Compound  Symmetry  System  Functional  Result  observed
zinc blende AlP  -  -  HSE06@PBE  calculated band-gap energy 2.30 eV  band gap = 2.45 eV (zincblende, 298 K, indirect)
Nb2Mo3  C2/m  (100) surface plane, t_film = 13.0 Å  r²SCAN+SOC  work function φ 4.00 eV  -
B20 NiSi  -  (001) surface plane, t_film = 8.9 Å  WC  work function φ 4.68 eV  NiSi (Pnma): work function = 4.84 eV
ordered Ga0.4Al0.6As  Cm  (11-20) surface plane, t_film = 6.0 Å  HSE06  calculated band-gap energy 0.94 eV  -